CH3C(O)O* + O* → CH2C(O)O* + OH* on Ru(10-11) was studied in optB88-vdW//rev-vdW-DF2 (remark: the same calculation in rev-vdW-DF2 missed its lab check), where its ETS − EIS, with the reactants adsorbed separately as the initial state equals 1.48 eV.

Within HSE06-D3(BJ)//r2SCAN+rVV10, the etch step (*N)2SiF2 + HCOOH(g) → (*N)SiF2(OCHO) + *NH (HCOOH breaking the Si-N back bond; once the site has reacted with 1 HF; the site also has a dative bond to *NH2) on β-Si3N4(0001) with a mixed termination of 6.0 NH2 nm⁻² and 6.0 NH nm⁻² (simulation cell of 1.50 nm²) (remark: r2SCAN+rVV10 missed its lab check on barriers; other bonds change too) is found to have an Ea (reverse) of 3.16 eV.

Within PBE0-D3(BJ), the gas-phase reaction Hf(nPr)Cl3 → HfCl3 + nPr is found to have a Hf-C internuclear distance to the outgoing ligand in the undissociated reactant of 2.162 Å, a Σ(Wiberg-Mayer bond orders) to the leaving ligand of 0.91, a relaxed force constant of the breaking bond of 215 N/m, a Bader charge of the leaving ligand in the reactant of -0.46 e and a bond snapping energy (electronic, unrelaxed fragments) of 356 kJ/mol.

the reaction Al(CH3)3Cl* + Cu* → Al(CH3)2Cl* + Cu(CH3)* on Cu(111) was studied in harmonic transition-state theory on rev-vdW-DF2 (remark: this method missed its lab check on barriers; the saddle is only one stage's, and another may be higher; DFT didn't follow the whole path), where its common logarithm of the rate constant of the forward reaction in s⁻¹ per site, at 200 °C and unit coverages equals 11.9, its common logarithm of the rate constant of the forward reaction in s⁻¹ per site, at 300 °C and unit coverages equals 11.9 and its common logarithm of the rate constant of the forward reaction in s⁻¹ per site, at 400 °C and unit coverages equals 12.0.

gaseous In(iPr-amd)3 (from the crystal with space group R3, 1 formula unit per primitive cell, an ordered model of a disordered crystal) was studied in rev-vdW-DF2, where its net dipole moment equals 0.13 D, its lowest vibrational frequency in the harmonic approximation equals 33 cm^-1 and its mean In–N bond distance equals 2.280 Å.

Within LAK on r2SCAN geometries, an O atom (bonded to 1 In, 1 Ga and 1 Zn; 2.88 Å from the defect) at interstitial H (charge -1; as H on metal; nearest metals Ga at 1.6 Å, Zn at 1.8 Å, Ga at 2.9 Å, In at 3.0 Å and Ga at 3.2 Å) in amorphous InGaZnO4 (remark: such values missed their lab check; a learned potential made the glass; usually not the lowest form at this charge; the sign means little, as η is near 1) is found to have a nuclear quadrupole coupling constant C_Q of ¹⁷O of -3.56 MHz.

Within scalar-relativistic r2SCAN, a free pair of neutral nickel and hafnium atoms (lowest-energy electronic solution found, vs. two non-interacting atoms) (remark: not checked against measurements) is found to have an interaction potential at an internuclear distance of 0.7 Å of 695.8 eV, an interaction potential at an internuclear distance of 0.8 Å of 384.3 eV and an interaction potential at an internuclear distance of 0.9 Å of 219.7 eV.

Within r2SCAN+rVV10//PBE0-D3(BJ), the gas-phase reaction Al(C2H5)2I → Al(C2H5)(CH2)I + CH3 (remark: not checked against measurements) is found to have a reaction enthalpy ΔrH at T = 298 K of 314.4 kJ/mol.

Within RPBE//rev-vdW-DF2, the reaction 3 Al(CH3)3(g) + 1/2 [ScBr3]2(g) → Al3Sc(s) + 3 C2H6(g) + 3 CH3Br(g) (remark: this method missed its lab check, putting depositions too far uphill) is found to have a ZPE-uncorrected reaction energy (electronic energies only) of 2.11 eV, a reaction free energy ΔG(T = 200 °C, pi = 1 bar for each gas) of 1.91 eV, a reaction free energy ΔG(T = 300 °C, pi = 1 bar for each gas) of 1.81 eV and a reaction free energy ΔG(T = 400 °C, pi = 1 bar for each gas) of 1.74 eV.

A Zn atom (bonded to 4 O; 3.59 Å from the defect) at an O vacancy holding one H (charge +1; as H on metal; the missing O was bonded to 3 Ga; nearest metals Ga at 1.9 Å, Ga at 2.3 Å, Ga at 2.3 Å, Zn at 2.5 Å and Ga at 3.4 Å) in a-In–Ga–Zn–O with cation ratio In:Ga:Zn = 1:2:1 was studied in HSE06 on r2SCAN geometries (remark: such values missed their lab check; a learned potential made the glass), where its ⁶⁷Zn quadrupolar coupling constant C_Q equals 33.6 MHz.

Within PBE0-D3(BJ)//ωB97X-D3(BJ), gaseous Ru(OAc) (name: (acetato)ruthenium) (remark: not checked against measurements) is found to have a vertical ionisation energy (VIE) of 7.81 eV, an IP_ad of 7.33 eV and an EA (adiabatic) of 0.98 eV.

Within PBE0-D3(BJ)//ωB97X-D3(BJ), the gas-phase reaction Hf(CH3O)3Cp + Si(OH)(CH3)(OSiH3)2 → Hf(OSi(CH3)(OSiH3)2)(CH3O)2Cp + CH3OH (second reactant: a molecular model of a silanol beside a methyl; surface modeled: a low-k organosilicate) (remark: not checked against measurements) is found to have an enthalpy change of the reaction at 298 K of -37.9 kJ/mol.